Q: What does r2SCAN-D4//ωB97X-D3(BJ) give for the gas-phase dissociative electron attachment e⁻ + WFCl2 → WFCl + Cl⁻ (remark: not checked against measurements; includes a large, rough spin-orbit shift; a ground state's spin is unsure)?
A: The 0 K thermochemical threshold energy is 1.13 eV.